First-principles data

At the r2SCAN meta-GGA level, AgZnSeH in R-3m shows a hole effective mass m$_{h}$* harmonically averaged over directions of 0.427 m0.

According to DFT (PBEsol), tetragonal InLiPtZr in No. 129 has an average DOS within approximately ±0.2 eV of the Fermi level of 0.176 states/eV per atom, a G$_{VRH}$ of 42.80 GPa, an isotropic Young's modulus in the Voigt–Reuss–Hill (VRH) scheme of 112.5 GPa, a C11 of 179.3 GPa, a C12 of 60.55 GPa and a C13 of 66.50 GPa.

At the r2SCAN meta-GGA level, monoclinic Cu$_{2}$In$_{3}$O$_{6}$Ti in No. 12 shows a mean Cu-site bond distance (CN = 2) of 1.864 Å.

According to rigid-ion Morse (force field), monoclinic O$_{8}$SnTi$_{3}$ in No. 3 (-0.75% uniaxial strain along [100]) has an average volume per atom of 10.7 A^3/atom.